At the HSE06 hybrid DFT level, substitutional defect N_S in an unsupported 2H-WS$_{2}$ sheet one monolayer thick (remark: a lower bound, as the guest's own compounds aren't counted; not checked against measurements) shows an E$_{f}$ (q = 0, W-rich, μ_N from N$_{2}$ gas) of 0.69 eV and an E$_{f}$ (q = 0, S-rich, μ_N from N$_{2}$ gas) of 2.07 eV.

According to r2SCAN+rVV10, Ni_i (intralayer) in free-standing monolayer 2H-MoTe$_{2}$ (remark: not checked against measurements) has a formation enthalpy of the neutral defect with respect to fcc Ni of 0.88 eV.

At the rev-vdW-DF2 level, N on Se's site in free-standing monolayer 1T-SnSe2 (remark: not checked against measurements) shows an uncharged-defect formation energy (μ from N$_{2}$ gas and solid Se) of 2.70 eV.

At the r2SCAN+rVV10 level, substitutional defect Ge_Se in an unsupported 2H-MoSe$_{2}$ sheet one monolayer thick (remark: not checked against measurements) shows a formation energy when neutral (from diamond-structure Ge and solid Se) of 3.00 eV.

According to HSE06 hybrid DFT, a vacancy on an inner site of N in free-standing monolayer MoSi2N4 (remark: not checked against measurements) has an E$_{form}$ (neutral, from N$_{2}$ gas) of 4.11 eV.

According to HSE06 hybrid DFT, H substitutional at the S site of freestanding single-layer GaS (remark: a lower bound, as the guest's own compounds aren't counted; not checked against measurements) has an E$_{f}$ (q = 0, Ga-rich, μ_H from H$_{2}$ gas) of 1.89 eV and an E$_{f}$ (q = 0, S-rich, μ_H from H$_{2}$ gas) of 3.44 eV.

According to r2SCAN+rVV10, As on B's site in free-standing monolayer h-BN (remark: depends on the cell's size; a lower bound, as the guest's own compounds aren't counted; not checked against measurements) has a zero-charge defect formation energy, boron-rich growth conditions, solid As as reference phase of 4.05 eV and a zero-charge defect formation energy, nitrogen-rich growth conditions, solid As as reference phase of 1.36 eV.

At the r2SCAN+rVV10 level, Ti_W+V_Se defect complex in free-standing 2H-WSe$_{2}$ single layer (remark: a lower bound, as the guest's own compounds aren't counted; not checked against measurements) shows a neutral defect formation energy under W-rich conditions, with μ_Ti referenced to hcp Ti of 1.09 eV and a neutral defect formation energy under Se-rich conditions, with μ_Ti referenced to hcp Ti of 0.28 eV.

According to HSE06 hybrid DFT, substitutional defect Ru_Mo in an unsupported 2H-MoS$_{2}$ sheet one monolayer thick (remark: a hybrid suits the metal reservoir poorly; not checked against measurements) has a formation energy of the neutral defect relative to bulk hcp Ru and bulk bcc Mo of 2.83 eV.

At the r2SCAN+rVV10 level, substitutional P on the Se site in freestanding 1T-PtSe$_{2}$ monolayer (remark: not checked against measurements) shows a formation energy when neutral (from black P and solid Se) of 0.92 eV.

According to rev-vdW-DF2, Bi adsorbed on free-standing single-layer InSe (remark: not checked against measurements) has an E$_{f}$(q = 0), referenced to bulk Bi of 2.39 eV.

At the rev-vdW-DF2 level, freestanding 1T-ZrS$_{2}$ monolayer with one Al adatom (remark: depends on the cell's size; not checked against measurements) shows a formation enthalpy of the neutral defect with respect to fcc Al of 0.53 eV.

According to rev-vdW-DF2, substitutional As on the Se site in freestanding 1T-ZrSe$_{2}$ monolayer (remark: depends on the cell's size; a lower bound, as the guest's own compounds aren't counted; not checked against measurements) has a zero-charge defect formation energy, zirconium-rich growth conditions, solid As as reference phase of 0.01 eV and a zero-charge defect formation energy, selenium-rich growth conditions, solid As as reference phase of 1.96 eV.

At the rev-vdW-DF2 level, Se replacing one W atom in an isolated Janus WSSe monolayer of 2H type (remark: not checked against measurements) shows a formation energy when neutral (from solid Se and bcc W) of 5.32 eV.

According to rev-vdW-DF2, Cl on P's site in free-standing monolayer phosphorene (remark: depends on the cell's size; not checked against measurements) has a formation energy when neutral (from Cl2 gas and black P) of 0.19 eV and a formation energy when neutral (with P from the monolayer itself and the rest from the elements) of 0.29 eV.

At the r2SCAN+rVV10 level, freestanding 1T-SnS$_{2}$ monolayer with one Cu adatom (remark: not checked against measurements) shows a formation enthalpy of the neutral defect with respect to fcc Cu of 0.93 eV.

According to HSE06 hybrid DFT, freestanding 1T-HfSe$_{2}$ monolayer with one Al adatom (remark: depends on the cell's size; not checked against measurements) has a formation enthalpy of the neutral defect with respect to fcc Al of 1.39 eV.

According to rev-vdW-DF2, isolated oxygen adatom on an unsupported 2H-WTe$_{2}$ monolayer (remark: the same atoms are lower as another defect; not checked against measurements) has an E$_{form}$ (neutral, from O$_{2}$ gas) of 0.00 eV.

At the r2SCAN+rVV10 level, free-standing puckered SnS ML with P at one S site (remark: not checked against measurements) shows a formation energy when neutral (from black P and α-S) of 1.95 eV.

At the r2SCAN+rVV10 level, substitutional Ag on the Pt site in freestanding 1T-PtS$_{2}$ monolayer (remark: not checked against measurements) shows a formation energy when neutral (from fcc Ag and fcc Pt) of 2.80 eV.

At the r2SCAN+rVV10 level, V_W point defect in a suspended WSi$_{2}$N$_{4}$ monolayer (remark: not checked against measurements) shows a neutral-state formation energy with body-centred cubic tungsten as the reference phase of 7.55 eV.

According to r2SCAN+rVV10, C substitutional at the O site of freestanding single-layer SnO (remark: a lower bound, as the guest's own compounds aren't counted; not checked against measurements) has a neutral formation energy, Sn-rich, with C from graphite of 4.38 eV and a neutral formation energy, O-rich, with C from graphite of 7.01 eV.

According to rev-vdW-DF2, an adatom of Pt on free-standing monolayer arsenene (buckled honeycomb) (remark: the same atoms are lower as another defect; depends on the cell's size; not checked against measurements) has a formation enthalpy of the neutral defect with respect to fcc Pt of 1.84 eV.